Computed values

Q: What does GGA-PBE give for SnPr₂S₅ (space group Pbam, No. 55)?
A: The formation energy is -1.44 eV/atom.

Q: What does r²SCAN+rVV10 give for CoAgCl₄ (space group P-1, No. 2)?
A: The volume is 20.2 Å³/atom.

Task: estimate the r²SCAN+rVV10 result for V₃AlO₆ (space group R3, No. 146).
Answer: formation energy -2.84 eV/atom

Task: estimate the constrained RPA (on PBEsol's bands without spin) result for copper hydroxyfluoride (Cu(OH)F) (space group P2₁, No. 4).
Answer: repulsion U in the frontier d bands by constrained RPA 1.8 eV, ratio U/W of the frontier d bands by constrained RPA 1.24 and ratio of the cost of moving an electron between two ions to its orbitals' spread by hopping 1.47

Task: estimate the r2SCAN meta-GGA result for Zr3Be5Zn (space group Amm2).
Answer: net magnetic moment 0.00 μB/atom

Q: What does r2SCAN meta-GGA give for Nd2TeS2 (space group P-3m1)?
A: The formation energy is -2.19 eV/atom.

Task: estimate the r2SCAN meta-GGA result for Sr2Lu6O11 (space group Pm).
Answer: volume 13.5 Å³/atom

Task: estimate the G0W0@r²SCAN (with r²SCAN's spin-orbit coupling added) result for TaLuSr₂O₆ (space group R-3, No. 148).
Answer: calculated least direct gap by G0W0 with spin-orbit coupling 5.70 eV and calculated excess of the least direct gap over the band gap by G0W0 with spin-orbit coupling 0.22 eV

Q: What does r²SCAN+U+V (U and V by linear response) give for FeOCl (space group Cm) (element: Fe)?
A: The largest moment of an atom by r2SCAN+U+V is 4.00 μB.

Q: What does GGA-PBE give for CsFeO2 (space group I-42d)?
A: The volume is 18.7 Å³/atom.

Task: estimate the r2SCAN meta-GGA result for lithium trifluoroberyllate (LiBeF₃) (space group R-3c, No. 167).
Answer: formation energy -3.30 eV/atom
Experimentally, LiBeF3 (phase not stated) has a formation enthalpy of -3.424 eV/atom (298 K).

Task: estimate the r2SCAN meta-GGA result for CrRbCs₂O₄ (space group P2₁, No. 4).
Answer: formation energy -2.01 eV/atom

Q: What does HSE06 hybrid DFT give for Cu₅LuS₄ (space group P2/m, No. 10)?
A: The net magnetic moment is 0.00 μB/atom.

Q: What does GGA-PBE give for Sn₂Ni₄La (space group I4/mcm, No. 140)?
A: The density is 8.44 g/cm³, the energy above competing phases is -15 meV/atom, the cohesive energy is 4.65 eV/atom and the states at Fermi level is 0.62 per eV per atom.

Q: What does PBE0 give for ThCaF₆ (space group P-6m2, No. 187)?
A: The calculated band gap is 8.64 eV.

Q: What does HSE06 hybrid DFT give for molybdenum trifluoride (MoF₃) (space group Cmmm, No. 65)?
A: The net magnetic moment is 0.00 μB/atom.

Q: What does r2SCAN meta-GGA give for CrCuCsSe₃ (space group Cmcm, No. 63)?
A: The volume is 25.3 Å³/atom.

Task: estimate the r²SCAN+U result for CuCoF6 (space group C2/m).
Answer: volume 11.9 Å³/atom

Q: What does r2SCAN meta-GGA give for stannite GaZn₂CuSe₄ (space group I-42m, No. 121)?
A: The calculated least direct gap is 1.04 eV.

Q: What does r²SCAN0 give for BaCsCl₃ (space group I4/mcm, No. 140)?
A: The formation energy is -2.67 eV/atom.

Task: estimate the r2SCAN meta-GGA result for manganese selenide (MnSe) (space group P-43n, No. 218).
Answer: largest atomic moment 4.25 μB, magnetisation 0.00 T and lead of parallel spins over the best other order -125.7 meV per magnetic atom

Task: estimate the r²SCAN0 result for cubic fluoroperovskite BeRbF₃.
Answer: net magnetic moment 0.00 μB/atom

Task: estimate the r2SCAN meta-GGA result for HfBiGdO₂ (space group Cmcm, No. 63).
Answer: volume 18.0 Å³/atom

Q: What does r2SCAN meta-GGA give for MgZrN2 (space group P3m1)?
A: The shear modulus is 74 GPa and the Young's modulus is 194 GPa.